First-principles data

At the an independent-particle absorption spectrum (r2SCAN+rVV10, shifted to HSE06's gap) level, CsAu3Te2 (P-3m1) shows a birefringence at 589 nm of 0.096, a 589 nm refractive index of 2.98 and a theoretical energy of the absorption threshold above the fundamental gap of 0.23 eV.

At the an independent-particle absorption spectrum (r2SCAN, shifted to HSE06's gap) level, CaTiGeO5 (P21/c) shows a birefringence at 589 nm of 0.159, a 589 nm refractive index of 2.02 and a theoretical energy of the absorption threshold above the fundamental gap of 0.12 eV.

At the an independent-particle absorption spectrum (r2SCAN+rVV10, shifted to HSE06's gap) level, Hg4SiS6 (Cc) shows a birefringence at 589 nm of 0.123, a 589 nm refractive index of 2.91 and a theoretical energy of the absorption threshold above the fundamental gap of 0.05 eV.

According to an independent-particle absorption spectrum (r2SCAN, shifted to HSE06's gap), Zn2MoO4(TeO3) (P2_1) has a birefringence at 589 nm of 0.030, a 589 nm refractive index of 2.05 and a theoretical energy of the absorption threshold above the fundamental gap of 0.00 eV.

According to an independent-particle absorption spectrum (r2SCAN+rVV10, shifted to HSE06's gap), Zn2InGe2As5 (C2221) has a birefringence at 589 nm of 0.198, a 589 nm refractive index of 4.21 and a theoretical energy of the absorption threshold above the fundamental gap of 0.07 eV.

According to DFT-r2SCAN, RbSnAs (P6_3mc) (gap: own, wavelength: 589, thickness: 500) has a birefringence at 589 nm of 1.314.

At the an independent-particle absorption spectrum (r2SCAN, shifted to HSE06's gap) level, Sn3O4 (Aea2) shows a birefringence at 589 nm of 0.116, a 589 nm refractive index of 2.42 and a theoretical energy of the absorption threshold above the fundamental gap of 0.82 eV.

According to an independent-particle absorption spectrum (r2SCAN, shifted to HSE06's gap), MgCd2MoO6 (R3) has a birefringence at 589 nm of 0.044, a 589 nm refractive index of 2.47 and a theoretical energy of the absorption threshold above the fundamental gap of 0.24 eV.